Computed values

| Compound | Functional | Remark | Calculated energy gap of the insulator [eV] |
|---|---|---|---|
| a-Ta0.6La0.4O2.1/4H-SiC stack | dielectric-dependent PBE0 | a learned potential made the glass | 5.87 |
| amorphous Ba0.8Zr0.2O1.2 on GaN | dielectric-dependent PBE0 | a learned potential made the glass | 4.21 |
| a-Ca2Y2O5/4H-SiC stack | dielectric-dependent PBE0 | a learned potential made the glass | 5.33 |
| amorphous Ti0.5Zr0.5O1.45N0.36 on 4H-SiC | dielectric-dependent PBE0 | a learned potential made the glass | 3.82 |
| amorphous Al0.9Nb0.1O1.6 on GaN | dielectric-dependent PBE0 | a learned potential made the glass | 6.92 |
| a-La0.6Si0.4O1.7/GaN stack | dielectric-dependent PBE0 | a learned potential made the glass | 6.51 |
| a-Al0.6La0.4O1.5/GaN stack | dielectric-dependent PBE0 | a learned potential made the glass | 6.32 |
| a-Ge0.5Nb0.5O1.93N0.21/4H-SiC stack | dielectric-dependent PBE0 | a learned potential made the glass | 5.50 |